(101) surface of α-cristobalite SiO2 with a single-silanol density of 4.9 nm⁻², etch step (*O)SiF3 + HF(g) + NH3(g) → *OH + NH3(g) + SiF4(g) (HF breaking the last Si-O back bond, with NH3 as the proton's relay), 1.63 nm² cell by HSE06-D3(BJ)//r2SCAN+rVV10 -> calculated band gap of the thin slab before the reaction step, including surface states 7.75 eV, highest occupied level of the slab relative to the vacuum level before reaction -9.20 eV, lowest unoccupied level of the slab relative to the vacuum level before reaction -1.45 eV, calculated band gap E_g of the thin slab after reaction (surface states included, any gas-phase product removed) 7.58 eV, slab HOMO energy vs. vacuum after reaction, with any gas-phase product removed -8.91 eV, position of the slab's lowest empty electronic level after the step and loss of any gaseous product (vacuum level set to zero) -1.33 eV
TiC [Fm-3m, #225], vacancy-mediated migration of iron, on Ti's site, paired with a vacancy of Ti by PBEsol on r2SCAN geometries -> μ(Fe) at the transition state 0.93 Bohr magnetons
reaction Ta((CH3)3CN)(N(CH3)2)3(NH2)* + H* → Ta((CH3)3CN)(N(CH3)2)2(NH2)* + HN(CH3)2* on N-terminated ε-TaN(10-11) by optB88-vdW//rev-vdW-DF2 (remark: this method puts whole depositions too far uphill) -> energy of reaction with all species adsorbed separately -1.14 eV
ordered Hf0.5Zr0.5O2 [Pc, #7], C_O-Sc_Hf associate, polar orthorhombic phase, Hf and Zr in alternate (001) planes, charge +2, spin 1/2, on the O site with 1 Hf and 2 Zr at a mean 2.11 Å, about C1 symmetry, nucleus: Sc with 6 O at 2.04 to 2.17 Å and 1 C at 2.26 Å, part of the defect, 2.26 Å from the atom with the most spin by HSE06 -> local spin population from Voronoi analysis 0.081 electrons, l = 0 projected spin population in the atom's PAW sphere 0.002 electrons, p-projected spin magnetization within the atom's PAW sphere 0.012 electrons, d-orbital spin population in the atom's PAW sphere 0.072 electrons
OH-terminated anatase TiO2(001) (4.7 terminal OH nm⁻²), S atom (in SH; bonded to H, and to Ti of the surface; accepting an H bond from O) of the adsorbed product of the step OH* + H2S → SH* + H2O, coverage 0.78 per nm² by r2SCAN ΔSCF on r2SCAN+rVV10 geometries (remark: not checked against measurements; the real surface's full reconstruction is left out; the product may have lower forms) -> ΔBE(S 2p3/2) vs. gas-phase H2S (reference S bonded to 2 H) -2.77 eV, ΔBE_initial(S 2p3/2) vs. S bonded to 2 H in H2S(g) -0.12 eV, electronic relaxation part of the sulfur 2p3/2 XPS shift, referenced to S attached to 2 H in H2S vapour -2.65 eV
wet-etch reaction in which aqueous HF2⁻ breaks the Si-Si bond of silicon modeled as a Si(SiH3)(OH)2-SiH3 cluster, 6 further explicit waters, etchant at 1 mol/L, associative path by PBE0-D3(BJ)/SMD//B3LYP-D4 (remark: this method missed its lab check) -> G(product complex) − G(separated reactants) at 25 °C -87.9 kJ mol⁻¹
gaseous SeMePh, name: methyl(phenyl)selenium by ωB97X-D3(BJ) -> shortest centre–ligand Se–C bond distance 1.903 Å, maximum Se–C distance (central atom to ligand) 1.929 Å, θ_C-Se-C 100 °
luzonite Ga3AlAs4 [P-43m], interstitial Fe, an ordered alloy by r²SCAN (remark: a lower state may be missing) -> number of unpaired electrons in the +2 charge state 4, number of unpaired electrons in the +1 charge state 3, number of unpaired electrons in the 0 charge state 2, Fe local moment for q = +2 (PAW sphere) 3.21 Bohr magnetons, Fe local moment for q = +1 (PAW sphere) 2.79 Bohr magnetons, Fe local moment for q = 0 (PAW sphere) 2.22 Bohr magnetons
homogeneous gas reaction in which RuCl4 oxidatively adds H2O to afford RuH(OH)Cl4 by ωB97X-V (remark: a structure keeps a stray imaginary mode; spin-contaminated; a species has a lower, rearranged form; the path may end in a higher isomer of the product) -> Hirshfeld (stockholder) charge of ruthenium in the product 0.54 e
bare NiSi(010), in the setting Pnma, whose b is the shortest axis, C atom (bonded to 2 H, C and Zn, and to Ni of the surface) of intact adsorbed ZnEt2, coverage 0.44 per nm² by r2SCAN+rVV10 (remark: the thin slab distorts; the surface is metastable, as it has a lower form; at best metastable, as a reacted form is lower) -> C–H bond length 1.10 Å, interatomic distance between bonded C atoms 1.53 Å, C–Zn bond length 2.13 Å, adsorbate–surface C–Ni bond length 2.17 Å, height relative to the topmost heavy atom of the surface before adsorption 2.5 Å
the aqueous cleavage of the Si-O bond of Si(OH)2F-OSi(OH)3 (a cluster model of SiO2) by acid hydrolysis with H3O⁺, 4 further explicit waters, etchant at 1 mol/L, associative path by r2SCAN-D4/SMD//B3LYP-D4 (remark: this method missed its lab check; probably too high, as the hydronium must stay beside the bond) -> ΔG_RC relative to isolated reactants (T = 25 °C) 7.3 kJ mol⁻¹, ΔG_TS1 relative to the sum of the isolated reactants (Si–O bond making, T = 25 °C) 42.3 kJ mol⁻¹, relative free energy at 25 °C of the adduct formed as the second intermediate, with the sum of the isolated reactants set to zero 48.3 kJ mol⁻¹, Gibbs energy ΔG of transition state 3 (hydrogen transfer step) with respect to infinitely separated reactants at 25 °C 56.3 kJ mol⁻¹, relative free energy ΔG of the adduct INT3 at 25 °C with the separated reactants as reference 58.8 kJ mol⁻¹, Gibbs free energy of the fourth transition state (Si-O bond cleavage) relative to the separated reactants at 25 °C 60.2 kJ mol⁻¹
monoclinic HfO2 [P21/c], C on O's site next to In on Hf's site, charge 0, spin 1/2, on the O site with 3 Hf at a mean 2.08 Å, about C1 symmetry, nucleus: O with 1 C at 1.45 Å and 2 Hf at 2.13 to 2.15 Å, 1.45 Å from the atom with the most spin by r2SCAN on HSE06 geometries (remark: in a test radical the isotropic part was over 25% off the all-electron value) -> Fermi contact hyperfine coupling a_iso of ¹⁷O -18.1 MHz, ¹⁷O anisotropic hfi parameter (A∥ − a)/2 -11.1 MHz